Computed values

- Si diffusion along the coincidence interface of Mo(110) with Si-terminated 3C-SiC(111), matched at 6:5 surface cells, rotated by 19.5°, SiC strained by 2.3% and 0.2%: RPBE (remark: the same calculation in r2SCAN missed its lab check; an idealized interface) E(substitutional Si) − E(most stable Si state there) 0.00 eV